SrHgCdF₆ (space group P-31c) was studied in r2SCAN, where its average net Bader charge per Sr atom equals 1.75 e, its average net Bader charge per Hg atom equals 1.33 e, its average net Bader charge per Cd atom equals 1.50 e and its average net Bader charge per F atom equals -0.76 e.
NaYSiS₄ (space group P2₁) was studied in r2SCAN, where its average net Bader charge per Na atom equals 0.89 e, its average net Bader charge per Y atom equals 2.05 e, its average net Bader charge per Si atom equals 2.71 e and its average net Bader charge per S atom equals -1.41 e.
Cr₈Ir (space group I4/mmm) was studied in r2SCAN, where its average net Bader charge per Cr atom equals 0.20 e and its average net Bader charge per Ir atom equals -1.56 e.
Within r2SCAN, Hf2FeCo (space group P4/mmm) is found to have an average net Bader charge per Hf atom of 1.33 e, an average net Bader charge per Fe atom of -1.32 e and an average net Bader charge per Co atom of -1.33 e.
Within r2SCAN, Ni₂CoSe₂ (space group Ibam) is found to have an average net Bader charge per Ni atom of 0.33 e, an average net Bader charge per Co atom of 0.25 e and an average net Bader charge per Se atom of -0.45 e.
Ti6VSb2 (space group P-62m) was studied in r2SCAN, where its average net Bader charge per Ti atom equals 0.91 e, its average net Bader charge per V atom equals -1.86 e and its average net Bader charge per Sb atom equals -1.79 e.
Within r2SCAN, VNiPd₄ (space group C2/m) is found to have an average net Bader charge per V atom of 1.26 e, an average net Bader charge per Ni atom of 0.17 e and an average net Bader charge per Pd atom of -0.36 e.
Within r2SCAN, V₂Rh₃Pd₃ (space group Pmmm) is found to have an average net Bader charge per V atom of 1.28 e, an average net Bader charge per Rh atom of -0.42 e and an average net Bader charge per Pd atom of -0.43 e.
Y₅Zn₄In (space group P4/mmm) was studied in r2SCAN, where its average net Bader charge per Y atom equals 1.47 e, its average net Bader charge per Zn atom equals -1.48 e and its average net Bader charge per In atom equals -1.44 e.
MgAg5Ga6 (space group C2/m) was studied in r2SCAN, where its average net Bader charge per Mg atom equals 1.57 e, its average net Bader charge per Ag atom equals -0.26 e and its average net Bader charge per Ga atom equals -0.05 e.
Within r2SCAN, Zr₄NbZn₅ (space group P4/mmm) is found to have an average net Bader charge per Zr atom of 1.13 e, an average net Bader charge per Nb atom of 0.52 e and an average net Bader charge per Zn atom of -1.01 e.
Within r²SCAN+rVV10, H₂BOF₃ (space group P2₁/c) is found to have an average net Bader charge per H atom of 0.69 e, an average net Bader charge per B atom of 2.51 e, an average net Bader charge per O atom of -1.33 e and an average net Bader charge per F atom of -0.85 e.
Within r2SCAN, Ca₂Zn₂Ga (space group C2/m) is found to have an average net Bader charge per Ca atom of 1.33 e, an average net Bader charge per Zn atom of -0.89 e and an average net Bader charge per Ga atom of -0.89 e.
NiIrSb (space group P4/nmm) was studied in r2SCAN, where its average net Bader charge per Ni atom equals -0.01 e, its average net Bader charge per Ir atom equals -0.56 e and its average net Bader charge per Sb atom equals 0.57 e.
BaAg₅S₄ (space group P-1) was studied in r²SCAN+rVV10, where its average net Bader charge per Ag atom equals 0.37 e, its average net Bader charge per Ba atom equals 1.49 e and its average net Bader charge per S atom equals -0.83 e.
Rh₂GeSb (space group Pmc2₁) was studied in r2SCAN, where its average net Bader charge per Rh atom equals -0.46 e, its average net Bader charge per Ge atom equals 0.39 e and its average net Bader charge per Sb atom equals 0.54 e.
Within r²SCAN+rVV10, Cs₂P₃Se₆ (space group P2₁/c) is found to have an average net Bader charge per Cs atom of 0.81 e, an average net Bader charge per P atom of 0.36 e and an average net Bader charge per Se atom of -0.45 e.
Te2SO4F6 (space group P212121) was studied in r2SCAN, where its average net Bader charge per Te atom equals 2.77 e, its average net Bader charge per S atom equals 4.08 e, its average net Bader charge per O atom equals -1.38 e and its average net Bader charge per F atom equals -0.69 e.
BaAg₂Au₄ (space group I4/mmm) was studied in r2SCAN, where its average net Bader charge per Ba atom equals 1.36 e, its average net Bader charge per Ag atom equals 0.16 e and its average net Bader charge per Au atom equals -0.42 e.
RbCr2SnO8 (space group C2/m) was studied in r²SCAN+U, where its average net Bader charge per Rb atom equals 0.91 e, its average net Bader charge per Cr atom equals 2.18 e, its average net Bader charge per Sn atom equals 2.64 e and its average net Bader charge per O atom equals -0.99 e.
Within r²SCAN+rVV10, K₆Br₅ (space group C2/m) is found to have an average net Bader charge per K atom of 0.81 e and an average net Bader charge per Br atom of -0.86 e.
Within r2SCAN, Mg₆RhIn₂ (space group P-62m) is found to have an average net Bader charge per Mg atom of 1.43 e, an average net Bader charge per Rh atom of -4.09 e and an average net Bader charge per In atom of -2.25 e.
Within r²SCAN+rVV10, Yb2(C3H2O6)3·6H2O (space group R32) is found to have an average net Bader charge per Yb atom of 2.31 e, an average net Bader charge per H atom of 0.65 e, an average net Bader charge per C atom of 1.55 e and an average net Bader charge per O atom of -1.26 e.
Within r²SCAN+rVV10, C₁₆H₈Br₂F₄N₂ (space group P-1) is found to have an average net Bader charge per C atom of 0.28 e, an average net Bader charge per H atom of 0.08 e, an average net Bader charge per N atom of -1.29 e, an average net Bader charge per Br atom of 0.06 e and an average net Bader charge per F atom of -0.68 e.